{"formula": "Cs2O6BrCl", "sg": "Cm", "case": "(010) slab, t_film = 6.4 Å", "xc": "HSE06@PBE", "calculated minimum vertical band gap [eV]": 5.939}
{"formula": "Ru2Co4PtGe2Si2", "sg": "P3m1", "xc": "MACE-MPA-0 (machine-learned potential)", "formation energy [eV per atom]": -0.24}
{"formula": "NiAs-type ScTe", "case": "point defect Y_Sc, biaxial ε∥ = +1% on (0001), doping level 1/18", "xc": "DFT-LDA", "average DOS within approximately ±0.4 eV of the Fermi level [states/eV per atom]": 0.768}
{"formula": "Mn2NiO3", "sg": "P-3m1", "case": "(10-10) slab, t_film = 5.3 Å", "xc": "DFT (PBEsol)", "⟨dNN⟩ [angstrom]": 1.931, "slab thickness between the outermost nuclei [angstrom]": 4.645, "shortest interatomic distance [angstrom]": 1.834}
{"formula": "cubic BaCl2", "sg": "Fm-3m", "case": "(111) surface, 16.7 Å film", "xc": "DFT-LDA", "E_surf [J/m²]": 0.27}
{"formula": "Pb2GeS4", "sg": "P21/c", "case": "neutral point defect V_Ge, periodic cell with 28 atoms", "xc": "DFT (PBE)", "calculated max. energy gap near EF [eV]": 1.460, "calculated gap between the highest occupied and lowest unoccupied levels [eV]": 1.460, "lab value": "undoped Pb2GeS4 (α, monoclinic, P21/c): band gap 2.29 eV"}
{"formula": "LiAg", "case": "thin film exposing the (110) face, about 13 Å thick, with titanium in place of the outermost lithium", "xc": "DFT (PBEsol)", "work function Φ [eV]": 4.11}
{"formula": "InS", "sg": "P63/mmc", "case": "sheet, 4 layers", "xc": "HSE06@PBE", "calculated band gap [eV]": 1.75, "lab value": "bulk InS (β, orthorhombic, Pnnm): band gap 2.07 eV (indirect)"}
{"formula": "ordered Mg0.5Zn0.5O", "sg": "R-3m", "case": "(10-10) slab, t_film = 5.3 Å", "xc": "DFT (PBEsol)", "calculated band gap [eV]": 1.05, "lab value": "Mg0.5Zn0.5O (alloy): band gap 4.5 eV (film, metastable solid solution)"}
{"formula": "hcp Pb", "case": "(10-10) slab, t_film = 17.9 Å", "xc": "rev-vdW-DF2", "work function Φ [eV]": 3.95, "lab value": "Pb (Fm-3m): work function 4.14 eV (photoelectric)"}
{"formula": "MgLuYAl", "sg": "F-43m", "xc": "DFT (PBEsol)", "formation energy [eV per atom]": -0.27}
{"formula": "ordered PtGe0.5Si0.5", "sg": "P21/m", "xc": "MACE-MPA-0 (machine-learned potential)", "formation energy [eV per atom]": -0.60}
{"formula": "ordered MnSe0.75Te0.25", "sg": "Amm2", "case": "atomically thin sheet, 2L", "xc": "PBE+D3(BJ)", "cleavage energy [J/m²]": 0.52}
{"formula": "Ge5Si", "sg": "P-3m1", "case": "point defect In_Ge (site 3 of 5), 10% In-doped", "xc": "SCAN", "calculated gap between the highest occupied and lowest unoccupied levels [eV]": 0.000}
{"formula": "MnS2", "sg": "Pa-3", "xc": "WC", "total magnetic moment per atom [μB/atom]": 0.34}
{"formula": "tetragonal SrTiO3", "sg": "I4/mcm", "case": "(100) surface, 5.5 Å film", "xc": "DFT (PBE)", "remark": "doubtful: it includes the strain energy of another functional's geometry", "E_surf [J/m²]": 0.85}
{"formula": "beta1-NiZn", "xc": "vdW-DF2", "average DOS within approximately ±0.2 eV of the Fermi level [states/eV per atom]": 0.300, "Fermi-surface average of vF [10⁵ m/s]": 7.551}
{"formula": "B2 RuSi", "case": "(110) slab, t_film = 12.3 Å", "xc": "DFT (PBE)", "remark": "doubtful: it includes the strain energy of another functional's geometry", "E_surf [J/m²]": 1.48}
{"formula": "Sn3Se2S4", "sg": "P-1", "xc": "DFT-LDA", "hole conductivity effective mass (directional harmonic mean) [m_e]": 0.619}
{"formula": "TaW3S4Se4", "sg": "P3m1", "case": "neutral point defect V_W (next to 6 S), 36-atom cell, μi = μi(pure element)", "xc": "PBE+D3(BJ)", "formation energy [eV]": 5.58}
{"formula": "GaP", "case": "(110) slab, t_film = 9.7 Å", "xc": "DFT (PBE)", "calculated minimum vertical band gap [eV]": 1.706, "lab value": "bulk GaP (sphalerite, F-43m): smallest direct gap 2.9 eV"}
{"formula": "anatase-type ZrO2", "sg": "I41/amd", "case": "(001) slab, t_film = 13.5 Å", "xc": "DFT (PBE)", "E_surf [J/m²]": 1.09, "lab value": "ZrO2 (amorphous): mean surface energy 0.7 J/m² (surface enthalpy, derived from experimental data)"}
{"formula": "Ir", "case": "(001) slab, t_film = 5.8 Å", "xc": "PBE+rVV10L", "work function Φ [eV]": 5.43, "lab value": "work function 5.67 eV (fcc, single crystal, (001) face)"}
{"formula": "Bi3SbTe6", "case": "point defect Sn_Bi (site 2 of 3) in a sheet, substitution level 1/6", "xc": "optB86b-vdW", "remark": "doubtful", "work function Φ [eV]": 5.12}
{"formula": "CeHf3O8", "sg": "Pm-3m", "xc": "DFT (PBE)", "cell volume per atom [Å³ per atom]": 11.4}
{"formula": "ordered Zn0.5Cd0.5O", "sg": "P4/mmm", "case": "(110) slab, t_film = 6.8 Å", "xc": "r2SCAN+D4", "ionization potential [eV]": 4.68}
{"formula": "ordered Cd0.5Hg0.5Se", "sg": "P3m1", "case": "point defect In_Hg, 25% In-doped", "xc": "DFT (PBEsol)", "unit-cell edge length a [angstrom]": 4.378, "unit-cell edge length c [angstrom]": 7.019, "average nearest-neighbor distance at the 4-coordinate dopant site [angstrom]": 2.656, "change in average atomic volume [%]": 1.660}
{"formula": "MnP-type PdSi", "case": "(010) slab, t_film = 6.9 Å", "xc": "DFT (PBEsol)", "work function Φ [eV]": 4.68}
{"formula": "PtZnGa8", "case": "thin film exposing the (010) face, with a thickness of about 12 Å, orientation given in the ordered crystal's own axes", "xc": "PW91", "average DOS within approximately ±0.2 eV of the Fermi level [states/eV per atom]": 0.394}
{"formula": "anti-CdI2-type Ti2O", "case": "(11-20) slab, t_film = 4.4 Å", "xc": "DFT (PBE)", "average DOS within approximately ±0.2 eV of the Fermi level [states/eV per atom]": 0.968}
{"formula": "In4PAs3", "sg": "I-42m", "case": "neutral As-on-P antisite, 32-atom cell, from the pure elements", "xc": "PET-OMAD-S (machine-learned potential)", "formation energy [eV]": 0.02}
{"formula": "rock-salt PbSe", "sg": "Fm-3m", "case": "(001) slab, t_film = 12.5 Å", "xc": "HSE06 hybrid DFT", "electron affinity [eV]": 3.28, "lab value": "PbSe (Fm-3m): electron affinity 4.2 eV"}